Calculated properties

When H8TiP2F6 [P-3m1] is calculated with rev-vdW-DF2, the average volume per atom is 10.8 Å3/atom.
We ran GGA-PBEsol on Al5N2PAs2 [R3m] (R3m chemical order, 10% hetero-pairs) and found that its average volume per atom is 17.0 Å3/atom.
We ran HSE on iridium(IV) fluoride [Fdd2] and found that its magnetization M is 0.20 μB/atom.
When GeSnS2Te2 [P-3m1] (keeping the HfSnS2Te2 lattice) is calculated with rev-vdW-DF2, the electronic density of states near the Fermi level (within about 0.2 eV) is 0.467 states/eV per atom.
When GeSiO4 [I41md] (+3% biaxial strain in the (001) plane) is calculated with HSE, the calculated band gap is 4.96 eV.
We ran GGA-PBEsol on PtPd4Mg5 [P4/mmm] and found that its average volume per atom is 15.5 Å3/atom.
We ran HSE on LiNa3Se4 [Amm2] and found that its average volume per atom is 29.6 Å3/atom.
We ran SevenNet-l3i5 (machine-learned potential) on VNb3C2N2 [P3m1] and found that its K_0 is 298 GPa.
We ran MACE-MPA-0 (machine-learned potential) on Sn6C5Si5 [P3m1] and found that its enthalpy of formation is 0.59 eV per atom.
We ran GGA-PBEsol on TiCoPtAl [I-4m2] and found that its electronic density of states near the Fermi level (within about 0.2 eV) is 0.477 states/eV per atom, its average v_F is 2.306 10⁵ m/s, its G_VRH is 77.55 GPa, its polycrystalline Young's modulus (Hill) is 206.7 GPa, its single-crystal elastic constant C11 is 255.3 GPa and its single-crystal elastic constant C12 is 177.9 GPa.
We ran HISS on C12H4N2Se2 [P-1] (keeping the C12H4N2S2 lattice) and found that its calculated lowest direct bandgap is 1.042 eV.
We ran r²SCAN on Zn4S2SeTe [R3m] and found that its mass density is 5.938 g cm⁻³, its mean NN distance is 2.597 Å, its unit-cell parameter a is 3.717 Å, its cell parameter along the c axis is 37.32 Å and its average of the 6 shortest interatomic distances from the Zn site is 2.655 Å.
When GeTeF6 [R-3] (pressurized to 5 GPa) is calculated with GGA-PBEsol, the mass density is 4.624 g cm⁻³, the mean NN distance is 2.090 Å, the shortest F–neighbor distance in the first coordination shell is 2.077 Å, the first-shell F bond distance (max.) is 2.184 Å and the volume change is -28.30 %.
When La4GeAsTe2 [P2/m] (+0.5% biaxial strain in the (010) plane) is calculated with r²SCAN, the average volume per atom is 32.6 Å3/atom.
We ran MACE-MPA-0 (machine-learned potential) on Sn4Ti5Hf [P4/m] (+0.75% equibiaxial strain in (001)) and found that its elastic strain energy is 0.917 meV atom⁻¹ and its average in-plane stress (σ_xx + σ_yy)/2 (tensile > 0) is 0.971 GPa.
We ran r²SCAN on InCu2RhSc4 [R-3m] and found that its electronic density of states near the Fermi level (within about 0.2 eV) is 0.605 states/eV per atom.